Simulation summary

| formula | symmetry | case | functional | E_strained − E_unstrained [meV/atom] | uniaxial stress σ (positive in tension) [GPa] |
|---|---|---|---|---|---|
| rock-salt LiCl | Fm-3m | +1.6% uniaxial strain along [001] | PET-OMat-S (machine-learned potential) | 0.490 | 0.552 |